First-principles data

| compound | space group | theory | mean electron effective mass [electron masses] |
|---|---|---|---|
| LiRa₃IrO₆ | C2/c | r²SCAN | 10.00 |
| Hf₃ZrS₈ | R3̄m | r2SCAN+rVV10 | 0.57 |
| HgZnS₂ | Cm | r²SCAN | 0.13 |
| BaPbCd₂F₈ | I4̄m2 | r²SCAN | 2.60 |
| Ba2CdF6 | Immm | r²SCAN | 0.61 |
| Na₂PuO₃ | C2/c | r²SCAN | 8.90 |
| Mg₂Al₄Si₅O₁₈ | P1 | r²SCAN | 0.51 |
| Li₂GeV₂SiO₁₀ | Pm | r²SCAN | 6.10 |